Q: What does r²SCAN give for Si at the Σ13 (320)[001] symmetric tilt grain boundary in fcc Cu (most stable site, one solute atom per 0.69 nm²)?
A: The shortest Si-Cu distance from the solute is 2.25 Å, the Bader charge of the Si solute is 0.21 e and the Voronoi volume of the Si solute is 10.9 Å³.